KInO2 (R3m, No. 160), on the lattice of KScO2 by HSE06 => computed band gap 4.12 eV
Ba2AuAlO4 (P4/mmm, No. 123) by HSE06 => computed band gap 2.98 eV
ordered Ga0.5Al0.5BN2 (R3m, No. 160), at 3 GPa by r²SCAN-L => computed band gap 3.00 eV
ordered KBa0.5Sr0.5I3 (R3, No. 146) by TASK => computed band gap 6.45 eV
BaSrHf2O6 (R3), at 2.5 GPa by r2SCAN => computed band gap 5.17 eV
MgBeCd4Se2Te4 (C2, No. 5), +2% uniaxial strain along [010] by GLLB-SC => computed band gap 1.72 eV
ReNiPdSe6 (P312, No. 149) by LDA => computed band gap 0.00 eV
CaCu2GaAl (I-4m2, No. 119) by r²SCAN+SOC => computed band gap 0.00 eV
ordered Cs0.5Li0.5CuBr2 (I222, No. 23), +0.5% uniaxial strain along [100] by DD-RSH-CAM (remark: doubtful: the differences between the cells may be largely numerical noise or rounding) => computed band gap 5.87 eV
TiRuGa (Imma), on the lattice of ScRuGa by r²SCAN+SOC => computed band gap 0.00 eV
anti-CdCl2-type Y2C, +1.6% biaxial strain in the (0001) plane by HSE12s => computed band gap 0.00 eV; vs lab value: unstrained Y2C (R-3m): band gap = 0 eV (metallic, no gap)
Ti2Ru3Sb2 (R3m, No. 160) by DD-PBE0 => computed band gap 0.57 eV
ordered CdGe0.5Si0.5Bi2 (I-4, No. 82), at 3 GPa by PBEsol+D3(BJ) => computed band gap 0.00 eV
ordered AlAs0.25Sb0.75 (Amm2, No. 38) by DD-RSH-CAM => computed band gap 1.03 eV
Nb3Co2Al3 (P-62m, No. 189), on the lattice of Nb3Co2In3 by r2SCAN => computed band gap 0.00 eV
HgZn2SSe2 (Imm2, No. 44) by optB88-vdW => computed band gap 0.31 eV